Calculated properties

otherwise H-covered Si(001)-2×1, band of the twist of SiH2 bonded to Ge and Si (mixed with the rock of SiH3 bonded to Si; wag of SiH2 bonded to Ge and Si; one mode per cell) at the reacting site after the step Si2H6(g) → Si2H5* + H* (at the two atoms of one dimer (bare Si and bare Ge)), 2.4 nm² cell; r2SCAN+rVV10 (remark: not checked against measurements; this method's intensities are noisy on Si and Ge, and weak ones by twofold or more; the product may have lower forms); out-of-plane IR intensity per cell: 4.0 km/mol
a-SiO2 (4.1 OH/nm²), band of the O-H stretch of hydrogen-bonded OH bonded to Si (the 3rd highest in wavenumber of 3 such; one mode per cell) at the reacting site before the step O-H* + SiMe3Cl → O-SiMe3* + HCl, computational cell 1.5 nm² in area; DFT (PBEsol) (remark: not checked against measurements; one small patch, and a learned potential made the glass); out-of-plane IR intensity per cell: 23 km/mol
β-Si3N4(0001) with NH2 and NH coverages of 6.0 and 6.0 nm⁻², band of the symmetric N-H stretch of NH2 bonded to Hf (one mode per cell) at the reacting site after the step N-HfCl3* + NH3 → N-HfCl2(NH2)* + HCl (earlier: HfCl4 binds at N-H and loses Cl as HCl), computational cell 1.5 nm² in area; DFT (PBEsol) (remark: not checked against measurements; the product may have lower forms); out-of-plane IR intensity per cell: 0.1 km/mol